SevenNet-0 (machine-learned potential) run on hexagonal TiNi2Al [P6_3/mmc] finished: lowest Γ-point phonon frequency excluding acoustic modes (imaginary reported as negative) = 60.48 cm^-1
HSE06 run on rhombohedral ordered In0.75Al0.25N [R3m] finished: lowest Γ-point phonon frequency excluding acoustic modes (imaginary reported as negative) = 67.22 cm^-1
PET-OMAD-S (machine-learned potential) run on trigonal Ta2TiSi2C5 [P3m1], ε_biax = -4.5% in the (11-20) plane finished: lowest Γ-point phonon frequency excluding acoustic modes (imaginary reported as negative) = 59.69 cm^-1
r²SCAN run on AgAlGeSe4 [I-4] finished: lowest Γ-point phonon frequency excluding acoustic modes (imaginary reported as negative) = 49.36 cm^-1, relative permittivity ε_r (electronic contribution, averaged over directions) = 6.977, orientation-averaged phonon thermal conductivity at 300 K = 2.140 W m⁻¹ K⁻¹, κ_lat ⊥ c at 300 K = 2.076 W m⁻¹ K⁻¹, c-axis phonon thermal conductivity κ_ph at T = 300 K = 2.268 W m⁻¹ K⁻¹, isotopically pure lattice thermal conductivity κ_pure at 300 K, averaged over x, y and z = 2.157 W m⁻¹ K⁻¹
r²SCAN run on cubic W2Rh [Fd-3m], keeping the Cr2Rh lattice finished: lowest Γ-point phonon frequency excluding acoustic modes (imaginary reported as negative) = 15.61 cm^-1
r²SCAN run on rhombohedral CaPbSSe [R3m] finished: lowest Γ-point phonon frequency excluding acoustic modes (imaginary reported as negative) = 62.00 cm^-1, orientation-averaged phonon thermal conductivity at 300 K = 1.816 W m⁻¹ K⁻¹, κ_lat ⊥ c at 300 K = 1.843 W m⁻¹ K⁻¹, c-axis phonon thermal conductivity κ_ph at T = 300 K = 1.762 W m⁻¹ K⁻¹, isotopically pure lattice thermal conductivity κ_pure at 300 K, averaged over x, y and z = 1.825 W m⁻¹ K⁻¹
r²SCAN run on Cu3AsTe2Se2 [C2], +3% uniaxial strain along [001] finished: lowest Γ-point phonon frequency excluding acoustic modes (imaginary reported as negative) = 57.23 cm^-1
PET-MAD-S 1.6 (machine-learned potential) run on tetragonal Ta4WV [P4/mmm] finished: lowest Γ-point phonon frequency excluding acoustic modes (imaginary reported as negative) = 64.79 cm^-1